Computed values

regular Hf-O bond near the interface of monoclinic HfO2(001) on amorphous SiO2, 0.3 Å into the monoclinic HfO2 from interface 1, total charge 0, reaction: Hf-O + HF → Hf-F + H-O / DFT-r2SCAN (remark: one path at one site in one model; the bonds that change differ from those named; not checked against measurements) / energy of the initial state relative to the neutral site alone and HF in the gas: -0.40 eV / energy of the transition state relative to the neutral site alone and HF in the gas: -0.15 eV / energy of the final state relative to the neutral site alone and HF in the gas: -0.52 eV
loss of one H atom from adsorbed CHNH2 to the surface, forming CNH2* and H*, on Al-terminated Al3Ti(110) / r2SCAN+rVV10//rev-vdW-DF2 (remark: not checked against measurements) / reaction energy (each species adsorbed separately): 0.14 eV
RhAl (space group Pm-3m), (211) surface / r2SCAN+rVV10//rev-vdW-DF2 (remark: not checked against measurements) / work function: 4.5 eV
oxidative attack of H2O2 on the Ge–Si bond of the Ge(SiH3)(OH)2–SiH3 cluster model of SiGe in water, 1 M etchant, +3 explicit H2O, multi-step oxidation / ωB97M-V/SMD//B3LYP-D4 (remark: this method missed its lab check) / electronic energy of the reactant complex relative to the separated reactants: -47.6 kJ/mol / electronic energy of the first transition state relative to the separated reactants (Si-O forms and 2 H transfers): 22.8 kJ/mol / electronic energy of the first intermediate relative to the separated reactants (with the bond whole): 17.2 kJ/mol / electronic energy of the second transition state relative to the separated reactants (Ge-Si breaks): 18.0 kJ/mol / electronic energy of the second intermediate relative to the separated reactants (with the bond broken and nothing in its place): -32.4 kJ/mol / electronic energy of the third transition state relative to the separated reactants (Ge-O forms, O-O breaks and 2 H transfers): 15.2 kJ/mol
BP (space group F-43m), shear displacement of 1/2[110] across the (001) slip plane, d = 1.13 Å between the atomic planes on either side of the cut / HSE06 on r2SCAN geometries (remark: not checked against measurements) / unstable stacking fault energy (relaxed only along the normal): 6607 mJ/m²
MoSi2(110) surface step MoI4(a) → MoI3(a) + I(a) (tetragonal phase, Mo/Si-terminated) / rev-vdW-DF2 (remark: the saddle has no imaginary mode on a rigid slab) / Mo-I distance in the transition state (breaking bond): 4.63 Å / net Bader charge on the adsorbate in the transition state: -1.03 e / zero-point correction to the forward barrier: -0.01 eV
amorphous InGaZnO4, O atom (bonded to 2 In, 1 Ga and 1 Zn; 3.28 Å from the defect) at interstitial H (charge -1; as a hydroxyl; nearest metals Zn at 2.6 Å, Zn at 2.7 Å, In at 2.7 Å, Ga at 3.1 Å and Ga at 3.3 Å) / DFT-r2SCAN (remark: such values missed their lab check; a learned potential made the glass; metals trap two of the electrons, and in HSE06 such forms are almost never as stable as charge +1; includes a lasting rearrangement of the glass; the sign means little, as η is near 1) / quadrupole coupling C_Q of ¹⁷O: 3.15 MHz / field-gradient asymmetry η: 0.98
gaseous LaCp2(NCO) / PBE0-D3(BJ) / shortest La-C distance (centre to ligand): 2.791 Å / longest La-C distance (centre to ligand): 2.799 Å / La-N distance (centre to ligand): 2.331 Å / intrinsic atomic orbital charge on the central La: 1.25 e / Bader charge on the central La: 1.99 e
bare Mo(110), reaction [C4H9O3P]H* + Hf(NMe2)4 → [C4H9O3P]Hf(NMe2)3* + HNMe2 (Hf(NMe2)4 = tetrakis(dimethylamido)hafnium) at a full inhibitor layer of butylphosphonic acid (bound by BuPO3H2 → PC4H10O3* + ½ H2; 5.9 per nm²), less one molecule per cell,, 1.54 nm² cell / optB88-vdW//r2SCAN+rVV10 (remark: not checked against measurements; a structure isn't fully relaxed; from a constrained structure, not a true saddle; the reference layer relaxed to a lower form) / transition-state energy (relative to the separated reactants): 3.19 eV / activation barrier (from the adsorbed state): 4.01 eV
clean Pt(111) surface after uptake of 3.7 O atoms/nm², reaction H2O(g) → O(surface) + H2(g), cell area 0.80 nm² / RPBE//r2SCAN+rVV10 (remark: r2SCAN+rVV10 missed its lab check; r2SCAN+rVV10's magnetism here may be an artefact) / mean reaction energy (from zero up to this coverage): 1.56 eV
Zn diffusion along the Σ9 (221)[1-10] symmetric tilt grain boundary in fcc Al / DFT-PBEsol (remark: the same calculation in r2SCAN missed its lab check) / activation energy including any defect formation (along [1-10]): 0.64 eV / activation energy including any defect formation (along [11-4]): 0.96 eV / activation energy in the easiest direction minus the bulk's: -0.65 eV / activation energy in the easiest direction minus the bulk's, plus the segregation energy: -0.79 eV
Si-face 4H-SiC(0001) with 1 ML of H in on-top sites, surface Si atom (bonded to 3 C, and to O of the adsorbate; 0.1 Å below the adsorbate-free surface's top heavy atom) beside reacted RuO4 (split into ORu (on C and Si) and 3 × OH (with H from the slab, on Si)), adsorption density 1.02 nm⁻² / PBEsol ΔSCF on r2SCAN+rVV10 geometries (remark: its lab check passed, but had no case like this; other products may be lower) / core-level Si 2p3/2 binding energy (from the vacuum level of the adsorbate-free surface, calibrated to one measured line): 106.13 eV / core-level Si 2p3/2 binding-energy shift (relative to the substrate's own line): 0.55 eV